DFT (PBEsol) predicts that Rh substituting for Si in TaSi2 (P3112) (1 in 18) has a density of states within about 0.4 eV of the Fermi level of 0.360 states/eV per atom.
r2SCAN meta-GGA gives the (010) surface of Rb2AgNbS4 (Fddd) (13.5 Å film) a calculated band gap of 1.9 eV.
WC predicts that the (110) facet of platinum germanide PtGe2 (Pnnm) (16.9 Å thick) has a density of states within about 0.4 eV of the Fermi level of 0.347 states/eV per atom.
DFT (PBEsol) gives SrMoNiP2 (I-4m2) a bulk modulus of 87 GPa.
rVV10 predicts that MoVSn2S8 (P3m1) has a density of states within about 0.4 eV of the Fermi level of 0.268 states/eV per atom and a largest spin moment on one atom of 1.024 μB.
r2SCAN+rVV10 gives intermetallic Fe5CoPdPt3 (Pmm2) a density of states within about 0.4 eV of the Fermi level of 0.683 states/eV per atom, a spin polarisation near the Fermi level of -65.16 % and a largest spin moment on one atom of 3.328 μB.
HSE06+D3(BJ) gives a neutral Cd vacancy (site 1 of 2) in CdAt2 (R-3m) (24-atom cell) a calculated widest gap near the Fermi level of 1.761 eV, a calculated gap between filled and empty levels of 0.000 eV, a net spin moment of the cell of 2 μB and a largest spin moment on one atom of 0.257 μB.
r2SCAN+SOC predicts that the scandium selenide Sc3Se2 (Pnma) has a density of states within about 0.4 eV of the Fermi level of 0.577 states/eV per atom.
DFT (PBEsol) predicts that the niobium tin gold carbide Nb8Sn3AuC4 (Imm2) has a volume of 15 Å³/atom.
PET-OMat-S (machine-learned potential) predicts that the (10-11) surface of ZrMn6Ge6 (P6/mmm) (3.8 Å film) has a surface energy of 1.5 J/m2.
DFT (PBEsol) predicts that P replacing N (site 1 of 4) in ordered In0.25Al0.75N (P21) (site fraction 1/16) has a substitution energy of 2.8 eV.
DFT-LDA predicts that the (001) facet of orthorhombic CsMnO4 (4.0 Å thick) has an electron affinity of 4.9 eV.
HSE06 hybrid DFT gives neutral interstitial Li in rubidium lutetium oxide RbLuO2 (P63/mmc) (32-atom cell, μi = μi(pure element)) (remark: doubtful: it includes the strain energy of another functional's geometry) a formation energy of 2.8 eV.
r2SCAN+rVV10 predicts that the (11-20) facet of vanadium cobalt nickel silicide VCo2NiSi5 (P3m1) (7.5 Å thick) has a surface energy of 2.3 J/m2.
r2SCAN+D3(BJ) predicts that the barium zinc titanium selenide BaZnTiSe4 (P4/nbm) has a calculated band gap of 2.0 eV.
BEEF-vdW gives neutral Te on the Zn site (site 2 of 7) in Zn7S6Te (R3m) (42 atoms per supercell) a net spin moment of the cell of 0.000 μB and a largest spin moment on one atom of 0.000 μB.